Computed values

Within r2SCAN+rVV10, AlAsSe3 (P2_1, no. 4) is found to have a net magnetization of 0.00 μB per atom.

Within r²SCAN, Zr5Co2 intermetallic (C2/c, no. 15) is found to have a net magnetization of 0.00 μB per atom.

CaPtIn5 intermetallic (P4/mmm, no. 123) was studied in r²SCAN, where its net magnetization equals 0.00 μB per atom.

Within r²SCAN, melilite-type Ba2CuGe2O7 is found to have a net magnetization of 0.00 μB per atom.

Within r²SCAN, BaThCd4 intermetallic (P6/mmm, no. 191) is found to have a net magnetization of 0.00 μB per atom.

Within r²SCAN, nickel vanadium oxide (NiV11O18) (P1, no. 1) (remark: the magnetic order is undecided) is found to have a net magnetization of 0.63 μB per atom.

AlZr8Ge7O32 (I-4) was studied in HSE06 (remark: the magnetic order is undecided), where its net magnetization equals 0.02 μB per atom.

Within HSE06+D3, barium lead titanium oxide (BaPb7Ti12O32) (Cm, no. 8) is found to have a net magnetization of 0.00 μB per atom.

Within r2SCAN+D4, WTeSe (C2/m, no. 12) is found to have a net magnetization of 0.00 μB per atom.

CaSb2Te4 (R-3m) was studied in HSE06, where its net magnetization equals 0.00 μB per atom.

GaTeI (Pnma, no. 62) was studied in r2SCAN+rVV10, where its net magnetization equals 0.00 μB per atom.

Within r²SCAN, tetragonal Ca3Mn2O7 is found to have a net magnetization of 0.00 μB per atom.

Within r²SCAN, holmium zinc nitride (Ho3ZnN) (Pnma, no. 62) (remark: 4f moments left out) is found to have a net magnetization of 0.00 μB per atom.

neodymium manganese oxide (NdMnO4) (P2_1/c, no. 14) was studied in r²SCAN (remark: 4f moments left out; the magnetic order is undecided), where its net magnetization equals 0.33 μB per atom.

Ta2Co intermetallic (I4/mcm, no. 140) was studied in r2SCAN+rVV10, where its net magnetization equals 0.00 μB per atom.

NiAu (P4/nmm) was studied in r²SCAN (remark: the magnetic order is undecided), where its net magnetization equals 0.00 μB per atom.

Within r2SCAN+rVV10, thallium manganese chloride (Tl2MnCl4) (P2_1/m, no. 11) is found to have a net magnetization of 0.00 μB per atom.

actinium uranium oxide (Ac3UO7) (Cmcm, no. 63) was studied in HSE06, where its net magnetization equals 0.09 μB per atom.

titanium nickel carbide (Ti4NiC2) (Cmcm, no. 63) was studied in r²SCAN, where its net magnetization equals 0.00 μB per atom.

Within r²SCAN, IrGa4Al intermetallic (I4/mcm, no. 140) is found to have a net magnetization of 0.00 μB per atom.

barium iridium oxide (BaIr2O6) (P-31m, no. 162) was studied in r²SCAN, where its net magnetization equals 0.00 μB per atom.

Within r²SCAN, potassium zinc titanium oxide (K2ZnTiO4) (Pca2_1, no. 29) is found to have a net magnetization of 0.00 μB per atom.

Ba8Ge7O20(CO4) (P1, no. 1) was studied in HSE06, where its net magnetization equals 0.00 μB per atom.

Within r2SCAN+rVV10, thorium palladium silicide (Th2PdSi3) (Fmmm, no. 69) is found to have a net magnetization of 0.00 μB per atom.